First-principles data

Compound & Symmetry & experiment & Method & Result \\
\hline
HfS5 & Cmcm & - & vdW-DF3-opt2 & calculated density 4.32 g/cm^3; decomposition energy ΔE_d (compound minus competing phases) 122 meV/atom; density of states at the Fermi level 0.01 per eV per atom \\
Nd6Zn5 & I4/mmm & - & GGA-PBEsol & calculated density 7.32 g/cm^3; decomposition energy ΔE_d (compound minus competing phases) 3 meV/atom; density of states at the Fermi level 1.09 per eV per atom \\
teepleite (Na2[B(OH)4]Cl) & - & density = 2.08 g/cm³ (teepleite) & r²SCAN & calculated density 2.13 g/cm^3; decomposition energy ΔE_d (compound minus competing phases) -2 meV/atom; E_coh per atom 4.23 eV/atom \\
NiSO4 & Cmcm & density = 4.01 g/cm³ (orthorhombic (I), X-ray density, X-ray diffraction) & r2SCAN+U+rVV10 & calculated density 4.07 g/cm^3; decomposition energy ΔE_d (compound minus competing phases) -118 meV/atom \\
LiSrAs & Pnma & - & r²SCAN & calculated density 4.04 g/cm^3; decomposition energy ΔE_d (compound minus competing phases) -62 meV/atom; E_coh per atom 3.29 eV/atom \\
Ba6NpO8 & Fm-3m & - & r²SCAN & calculated density 6.08 g/cm^3; decomposition energy ΔE_d (compound minus competing phases) 26 meV/atom; E_coh per atom 5.58 eV/atom \\
Cd2TeSe & P-4m2 & - & r2SCAN+rVV10 & calculated density 5.70 g/cm^3; decomposition energy ΔE_d (compound minus competing phases) 14 meV/atom; E_coh per atom 2.56 eV/atom \\
W5Ge3 & I4/mcm & - & r²SCAN & calculated density 15.39 g/cm^3; decomposition energy ΔE_d (compound minus competing phases) 394 meV/atom; E_coh per atom 6.04 eV/atom; density of states at the Fermi level 0.72 per eV per atom \\
SrPd2P2 & I4/mmm & - & r²SCAN & calculated density 6.82 g/cm^3; decomposition energy ΔE_d (compound minus competing phases) 6 meV/atom; E_coh per atom 4.26 eV/atom; density of states at the Fermi level 0.36 per eV per atom \\
HgZn2Se3 & Imm2 & - & r²SCAN & calculated density 6.36 g/cm^3; decomposition energy ΔE_d (compound minus competing phases) 11 meV/atom; E_coh per atom 2.47 eV/atom \\
Sr2MnAs2 & Ibam & - & r2SCAN+rVV10 & calculated density 4.69 g/cm^3; decomposition energy ΔE_d (compound minus competing phases) -42 meV/atom; E_coh per atom 3.88 eV/atom \\
Magnéli phase V6O11 & - & - & r2SCAN+U & calculated density 4.65 g/cm^3; decomposition energy ΔE_d (compound minus competing phases) 0 meV/atom \\
RbAg2Te2 & I4/mmm & - & r2SCAN+rVV10 & calculated density 6.17 g/cm^3; decomposition energy ΔE_d (compound minus competing phases) 29 meV/atom; E_coh per atom 2.91 eV/atom; density of states at the Fermi level 0.41 per eV per atom \\
LiSrYS3 & C2/m & - & r²SCAN & calculated density 3.43 g/cm^3; decomposition energy ΔE_d (compound minus competing phases) 1 meV/atom; E_coh per atom 4.96 eV/atom \\
BiVO4 & Pbcn & density = 6.57 g/cm³ (pucherite) & r2SCAN+rVV10 & calculated density 6.85 g/cm^3; decomposition energy ΔE_d (compound minus competing phases) 14 meV/atom; E_coh per atom 5.31 eV/atom \\
Ru2Si & Pnma & density = 9.749 g/cm³ (X-ray) & LDA & calculated density 10.09 g/cm^3; decomposition energy ΔE_d (compound minus competing phases) 51 meV/atom; density of states at the Fermi level 0.72 per eV per atom \\